Calculated properties

| Crystal | Space group | Case | Theory | Remark | Result |
|---|---|---|---|---|---|
| ordered Cs0.25Rb0.25Li0.5Br0.25Cl0.75 | Cm, no. 8 | - | DFT (PBEsol) | - | volume 28.7 Å³/atom |
| AuCrS2 | R-3m, no. 166 | - | PBEsol+U | - | largest spin moment on one atom 2.937 μB |
| ZrZn2 | P-62m, no. 189 | - | r2SCAN meta-GGA | doubtful | resistivity from phonons at 300 K (in the basal plane) 113.6 μΩ cm; resistivity from phonons at 300 K (along c) 63.53 μΩ cm; electron-phonon coupling constant λ 0.245; electrons' mean free path at 300 K 7.160 nm |
| Ti3NbC3N | Amm2, no. 38 | - | OFR2 | - | density of states within about 0.2 eV of the Fermi level 0.333 states/eV per atom |
| AuIn3Sb2Te2 | P-4m2 | - | DFT (PBEsol) | - | lowest optical phonon at the zone centre (negative if imaginary) 20.77 cm⁻¹ |
| NbVN2 | Imm2, no. 44 | - | DFT (PBEsol) | - | energy of formation -1.30 eV/atom |
| ordered SrMnSn0.5Ge0.5 | Imma, no. 74 | - | HSE06 hybrid DFT | not the ground state | density of states within about 0.4 eV of the Fermi level 0.258 states/eV per atom; spin polarisation near the Fermi level -32.81 %; largest spin moment on one atom 4.567 μB |
| L10 AuCu | - | uniaxially strained by -2.4% along [001], zero transverse strain | DFT (PBEsol) | - | density of states within about 0.2 eV of the Fermi level 0.290 states/eV per atom |